DFT results

| crystal | space group | system | functional | remark | result |
|---|---|---|---|---|---|
| 4H-SiC | P63mc | Pt on Si's site, 4H polytype, hexagonal (h) Si site, charge +2, no free-carrier scattering, averaged over directions | r²SCAN + T-matrix and Boltzmann transport | this method missed its lab check on dopants that give free carriers; the defect's scattering is probably a little low; rough, as it's largely extrapolated to long waves | κ_ph (T = 300 K, n_def = 1 × 10²¹ cm⁻³) 36.7 W/(m·K) |
| clean copper (111) surface | - | reaction HfCl4 → HfCl3* + Cl* at a full inhibitor layer of (dimethylamino)dimethyl(octyl)silane (bound by SiMe2(nOct)(NMe2) → SiC12H28N* + ½ H2; 1.3 per nm²), cell footprint 1.48 nm², gas pressure set to 10 Pa | transition-state theory on r²SCAN+rVV10 | not checked against measurements; from a constrained structure, not a true saddle; the inhibitors move aside, over an unknown barrier; the top may be a constrained point on the way into the layer; with estimated vibrations | Arrhenius parameter E_a for the rate constant from the adsorbed state at 250 °C 0.62 eV; log10 of the forward prefactor in s⁻¹ at 250 °C, with the adsorbed state as the initial state 12.1; lg(k/s⁻¹) for the reaction starting from the adsorbed state, 250 °C 6.1; log10 of the backward rate constant (s⁻¹) at 250 °C 1.3; log10 of the forward turnover frequency in s⁻¹ at 250 °C, neglecting the reverse reaction -3.2 |
| SiH3(NEt2) adsorbed on bare α-Al2O3(0001) | - | coverage 0.73 per nm², reacted: split into SiC4H12N (on Al and O) and H (on Al), 1 Si-H bond opened | HSE06-D3//r²SCAN+rVV10 | not checked against measurements; other products may be lower | reactive adsorption energy from the gas (negative if exothermic) -2.78 eV |
| outdiffusion of atomic hydrogen at the aluminum/iridium-terminated IrAl(110) surface | - | 9.8 at./nm² of adsorbed H (5 per simulation cell), weakest-bound atom migrating from the deeper (2.15–4.3 Å) to the shallower (≤ 2.15 Å) subsurface region, most stable site in each, others as surface spectators | RPBE on rescaled rev-vdW-DF2 geometries | not checked against measurements | effective barrier for the overall process, ZPE not included 0.27 eV |
| trifluoroacetylacetone (enol) adsorbed on amorphous HfO2 with 6.7 OH per nm² | - | molecularly adsorbed at 0.84 per nm² | r²SCAN+rVV10 | not checked against measurements; one small patch, and a learned potential made the glass; at best metastable, as a reacted form is lower in r2SCAN+rVV10 | adsorption energy, negative when adsorption is favourable -1.33 eV |
| reactant complex of the gas-phase ligand exchange Si(CH3)3(N(CH3)2) + SiH2Cl2 → SiCl(CH3)3 + SiH2ClN(CH3)2 | - | 2S+1 = 1 | ωB97X-D3(BJ) | - | length of the Si–N bond that is cleaved in the reaction 1.80 angstrom; Mayer bond order of the Si–N bond broken in the reaction 0.84; length of the Si–Cl bond that is cleaved in the reaction 2.07 angstrom; Mayer bond order of the Si–Cl bond broken in the reaction 1.07; distance between the Si and Cl atoms that become bonded in the reaction 3.50 angstrom; Si-Cl Mayer bond order (bond formed by the reaction) 0.03 |
| single titanium adatom on suspended monolayer InSe without defects | - | activated state for permeation through the membrane | r²SCAN+rVV10 | the highest hop lies on one face, not in the crossing | distance from the sheet's mid-plane 3.97 angstrom; net Bader charge of Ti 0.97 e; r_min(Ti–Se) 2.61 angstrom; energy required to deform the sheet 0.30 eV |
| amorphous InGaZnO4 surface with an OH density of 6.9 nm⁻² | - | reaction O-W(NtBu)2(NMe2)* + H2O → O-W(NtBu)2(OH)* + HNMe2 (co-reactant's ligand exchange; following O-H* + W(NtBu)2(NMe2)2 → O-W(NtBu)2(NMe2)* + HNMe2; the grafted W is bonded to one O and one OH of the surface), surface cell area 1.16 nm² | rev-vdW-DF2//r²SCAN+rVV10 | r2SCAN+rVV10 missed its lab check on barriers; a higher saddle may lie on the way; one patch of a glass that a learned potential made | E_a (relative to the adsorbed state) 1.18 eV; apparent barrier referenced to separated reactants 0.26 eV; reverse activation barrier measured from the adsorbed final state 0.67 eV |